First-principles data

Within PBEsol, Al3GaBAs5 in R3m ((0001) in-plane biaxial strain of -0.75%) is found to have an energy difference ΔE with respect to the unstrained lattice of 1.219 meV atom⁻¹ and a direction-averaged in-plane stress σip (positive for tension) of -1.255 GPa.
alpha-SnS (uniaxial strain ∥ [001]: +2%, transverse dimensions constant) was studied in optPBE-vdW, where its energy difference ΔE with respect to the unstrained lattice equals 0.799 meV atom⁻¹ and its σ_uniaxial (tensile > 0) equals 0.554 GPa.
ordered Cd0.375Hg0.25Zn0.375S in P3m1 ((0001) in-plane biaxial strain of -3%) was studied in PET-MAD-S 1.6+D3(BJ) (machine-learned potential), where its energy difference ΔE with respect to the unstrained lattice equals 13.23 meV atom⁻¹ and its direction-averaged in-plane stress σip (positive for tension) equals -3.184 GPa.
Cd4S2SeTe in R3m (+1.5% uniaxial strain along [1-100], other dimensions held) was studied in r2SCAN, where its energy difference ΔE with respect to the unstrained lattice equals 1.554 meV atom⁻¹ and its σ_uniaxial (tensile > 0) equals 1.147 GPa.